Simulation summary

polar orthorhombic (Pca21) Hf0.5Zr0.5O2 with Ti on 12.5% of the cation sites, (111) film at +2% biaxial strain, one quasi-random Hf14Zr14Ti4O64 cell; r²SCAN+rVV10; effective coordination number of Ti: 5.5; mean interatomic distance from Ti to its bonded neighbors: 1.980 angstrom; effective coordination number of Hf: 6.5; mean interatomic distance from Hf to its bonded neighbors: 2.127 angstrom; effective coordination number of Zr: 6.4; mean interatomic distance from Zr to its bonded neighbors: 2.139 angstrom
tetragonal (P42/nmc) Hf0.5Zr0.5O2 co-doped with 6.25 at.% Ge and 6.25 at.% Ti (cation basis), stress-free, one quasi-random Hf14Zr14Ge2Ti2O64 cell; r²SCAN+rVV10; effective coordination number of Ti: 5.3; mean interatomic distance from Ti to its bonded neighbors: 1.964 angstrom